Calculated properties

| Crystal | Space group | Theory | Result |
|---|---|---|---|
| orthorhombic Cd1 Np1 O4 | Cmmm, no. 65 | r²SCAN | crystallographic density D_x 8.15 g/cm3; formation energy with respect to competing phases -50 meV atom⁻¹; atomization energy per atom 5.28 eV per atom |
| triclinic C6 Cl1 F1 Pb1 | P1, no. 1 | r²SCAN | crystallographic density D_x 4.20 g/cm3; formation energy with respect to competing phases 55 meV atom⁻¹; atomization energy per atom 6.25 eV per atom |
| Tl2PdI4Cl2 | Pc | r²SCAN+rVV10 | crystallographic density D_x 6.22 g/cm3; atomization energy per atom 2.56 eV per atom |
| monoclinic F6 Hg2 Li1 Ti1 | C2, no. 5 | r²SCAN+U | crystallographic density D_x 5.91 g/cm3; formation energy with respect to competing phases -4 meV atom⁻¹; total DOS at the Fermi energy 0.04 per eV per atom |